First-principles data

At the HSE06 hybrid DFT level, a V_O–N pair near the Al₂O₃/In₀.₅Ga₀.₅As(110) heterointerface (0.3 Å inside the amorphous Al₂O₃ layer, measured from interface 1 with the upper (110) face of In₀.₅Ga₀.₅As) (remark: one site in one model; one charge is only metastable; includes a wider rearrangement of the stack; this method missed its lab check) shows a (+2/+1) charge transition level above the VBM of In₀.₅Ga₀.₅As of -1.16 eV and a (+1/0) charge transition level above the VBM of In₀.₅Ga₀.₅As of -0.11 eV.